Task: estimate the PBE+D3(BJ) result for TiZrS4 (#164) (+3.6% [0001]/[1-100] shear strain).
Answer: mean NN distance 2.486 Å, shortest bond length from Ti to its first coordination sphere 2.442 Å and longest Ti bond length in the first coordination shell 2.446 Å

Q: What does PBEsol give for CrMoB8 (C2/m) (+3% biaxial strain in the (010) plane, other dimensions held)?
A: The mean NN distance is 1.879 Å, the shortest bond length from Mo to its first coordination sphere is 2.226 Å and the longest Mo bond length in the first coordination shell is 2.337 Å.

Task: estimate the PBEsol result for In2S3 (#169) (same cell size and shape as In2Se3).
Answer: mean NN distance 2.480 Å and average of the 3 shortest interatomic distances from the S site 2.555 Å

Q: What does r2SCAN give for Pd3MoW2Si3 (#107) (same cell size and shape as W2MoGe3Si3)?
A: The mean NN distance is 2.594 Å and the average of the 10 shortest interatomic distances from the Pd site is 2.700 Å.

Q: What does r2SCAN give for Ta3WMo2 (Amm2) (-2.25% uniaxial strain along [010], other dimensions held)?
A: The mean NN distance is 2.728 Å, the shortest bond length from W to its first coordination sphere is 2.701 Å and the longest W bond length in the first coordination shell is 2.804 Å.

Task: estimate the PBEsol result for SrBaO2 (#166) (same cell size and shape as BaHgO2).
Answer: mean NN distance 2.251 Å and average of the 2 shortest interatomic distances from the Sr site 2.136 Å

Q: What does PBEsol give for BiCuAgPd (#156) (same cell size and shape as PdAgCuIn)?
A: The mean NN distance is 2.660 Å and the average of the 12 shortest interatomic distances from the Bi site is 2.892 Å.

Q: What does PBE give for GeSi5N8 (Pm) (+2.25% shear strain between [001] and [010])?
A: The mean NN distance is 1.749 Å, the shortest bond length from Si to its first coordination sphere is 1.724 Å and the longest Si bond length in the first coordination shell is 1.770 Å.

Task: estimate the PBE result for AlInNSb (#160) (+3% [0001]/[1-100] shear strain).
Answer: mean NN distance 2.173 Å, shortest bond length from Al to its first coordination sphere 1.868 Å and longest Al bond length in the first coordination shell 1.868 Å

Task: estimate the PBE result for PtPdGe2 (Pmn21) (+2% uniaxial strain along [100], other dimensions held).
Answer: mean NN distance 2.519 Å, shortest bond length from Pd to its first coordination sphere 2.511 Å and longest Pd bond length in the first coordination shell 3.055 Å

Q: What does PBEsol give for a sheet of TiSSe (same cell size and shape as SnSSe)?
A: The mean NN distance is 2.483 Å, the thickness between the outermost atoms is 2.892 Å and the average of the 6 shortest interatomic distances from the Ti site is 2.538 Å.

Q: What does PBE give for NbHf2O6 (#164) (uniaxial ε_[0001] = -3.6%, ε_⊥ = 0)?
A: The mean NN distance is 2.140 Å, the shortest bond length from Hf to its first coordination sphere is 2.146 Å and the longest Hf bond length in the first coordination shell is 2.174 Å.

Task: estimate the PBEsol result for Pt2CoRuSi8 (#99) (same cell size and shape as RuCoNi2Si8).
Answer: mean NN distance 2.312 Å and average of the 8 shortest interatomic distances from the Pt site 2.396 Å

Q: What does PBE give for Li3As2SbO6 (#12) (same cell size and shape as Li3V2SbO6)?
A: The mean NN distance is 2.044 Å and the average of the 6 shortest interatomic distances from the As site is 2.181 Å.

Task: estimate the PBE result for PtNiSi2 (Pmc21) (-2.25% biaxial strain in the (001) plane, other dimensions held).
Answer: mean NN distance 2.305 Å, shortest bond length from Si to its first coordination sphere 2.274 Å and longest Si bond length in the first coordination shell 2.718 Å

Task: estimate the PBE result for InAgSe2 (#123) (same cell size and shape as AgBiSe2).
Answer: mean NN distance 2.880 Å and average of the 6 shortest interatomic distances from the In site 2.941 Å

Task: estimate the PBEsol result for Co7Ta6 mu phase (+4.5% [11-20]/[1-100] shear strain).
Answer: mean NN distance 2.470 Å, shortest bond length from Ta to its first coordination sphere 2.573 Å and longest Ta bond length in the first coordination shell 3.164 Å

Task: estimate the PBEsol result for C3Si (#156) (+1.2% [0001]/[1-100] shear strain).
Answer: mean NN distance 1.643 Å, shortest bond length from Si to its first coordination sphere 1.782 Å and longest Si bond length in the first coordination shell 1.903 Å

Q: What does PBEsol give for ScInN2 (#115) (+1% biaxial strain in (001), no Poisson relaxation)?
A: The mean NN distance is 2.124 Å, the shortest bond length from In to its first coordination sphere is 2.182 Å and the longest In bond length in the first coordination shell is 2.182 Å.

Q: What does PBE give for PbAu4GeP4 (#38) (+2.25% biaxial strain in (010), no Poisson relaxation)?
A: The mean NN distance is 2.416 Å, the shortest bond length from P to its first coordination sphere is 2.230 Å and the longest P bond length in the first coordination shell is 2.417 Å.

Q: What does PBE give for Ga4CaO7 (#15) (uniaxial ε_[001] = -3%, ε_⊥ = 0)?
A: The mean NN distance is 1.878 Å, the shortest bond length from Ga to its first coordination sphere is 1.816 Å and the longest Ga bond length in the first coordination shell is 1.899 Å.

Q: What does PBEsol give for Ir3RhO8 (#65) (+3.38% [001]/[010] shear strain)?
A: The mean NN distance is 1.954 Å, the shortest bond length from Rh to its first coordination sphere is 1.965 Å and the longest Rh bond length in the first coordination shell is 1.989 Å.

Task: estimate the LDA result for a sheet of ZrO2.
Answer: mean NN distance 2.082 Å, thickness between the outermost atoms 1.887 Å, a 3.215 Å and average of the 3 shortest interatomic distances from the O site 2.082 Å

Q: What does PBEsol give for PdPtGeSi (#26) (same cell size and shape as PtNiGeSi)?
A: The mean NN distance is 2.393 Å and the average of the 10 shortest interatomic distances from the Pd site is 2.597 Å.

Q: What does PBEsol give for GaFe3 (#221) (same cell size and shape as Fe3Si)?
A: The mean NN distance is 2.502 Å and the average of the 12 shortest interatomic distances from the Ga site is 2.502 Å.

Task: estimate the PBE result for 27R-SiC (uniaxial ε_[1-100] = +1.5%, ε_⊥ = 0).
Answer: mean NN distance 1.902 Å, shortest bond length from C to its first coordination sphere 1.902 Å and longest C bond length in the first coordination shell 1.914 Å

Task: estimate the PBEsol result for zinc-blende BP (-4.5% biaxial strain in (111), no Poisson relaxation).
Answer: mean NN distance 1.889 Å, shortest bond length from B to its first coordination sphere 1.889 Å and longest B bond length in the first coordination shell 1.931 Å

Task: estimate the PBEsol result for LaCsSi4 (#47) (same cell size and shape as RbLaSi4).
Answer: mean NN distance 2.680 Å and average of the 16 shortest interatomic distances from the Cs site 3.854 Å

Q: What does PBEsol give for SnSi2 (#119) (-2.25% biaxial strain in (001), no Poisson relaxation)?
A: The mean NN distance is 2.448 Å, the shortest bond length from Sn to its first coordination sphere is 2.526 Å and the longest Sn bond length in the first coordination shell is 2.536 Å.

Task: estimate the PBE result for Co (#229).
Answer: mean NN distance 2.437 Å, a 2.814 Å and average of the 8 shortest interatomic distances from the Co site 2.437 Å
In experiments on it, a = 2.82 Å (bcc).

Q: What does PBE give for InAlN2 (#123) (same cell size and shape as ScInN2)?
A: The mean NN distance is 2.301 Å and the average of the 6 shortest interatomic distances from the Al site is 2.310 Å.

Task: estimate the PBEsol result for delafossite CuScO2 (#166) (+0.75% [11-20]/[1-100] shear strain).
Answer: mean NN distance 1.890 Å, shortest bond length from O to its first coordination sphere 1.817 Å and longest O bond length in the first coordination shell 1.817 Å